Simulation summary

We ran rev-vdW-DF2 on the band of the Si-O stretch of OH bonded to Si (mixed with the wag of SiH2 bonded to N and O; the lower in wavenumber of 2 such; 2 modes per cell) at the reacting site after the step O-SiMe3* + SiH2(NEt2)2 → O-SiH2(NEt2)* + SiMe3(NEt2) (earlier: SiMe3(NMe2) binds at O-H and loses NMe2 as HNMe2) on (101) surface of α-cristobalite SiO2 with 4.9 Q³ silanols/nm² (1.6 nm² cell) (remark: not checked against measurements; the product may have lower forms) and found that its infrared intensity per cell for polarization perpendicular to the surface is 73 km/mol.

We ran rev-vdW-DF2 on the band of the bend of OH bonded to two Hf (the 2nd highest in wavenumber of 3 such; one mode per cell) at the reacting site after the step O-H* + Si2Cl6 → O-Si(SiCl3)Cl2* + HCl (SiCl3 = trichlorosilyl) on hydroxylated monoclinic HfO2(-111), with 2.3 terminal OH and 2.3 bridging OH per nm² (1.3 nm² cell) (remark: not checked against measurements; the product may have lower forms) and found that its infrared intensity per cell for polarization perpendicular to the surface is 0.4 km/mol.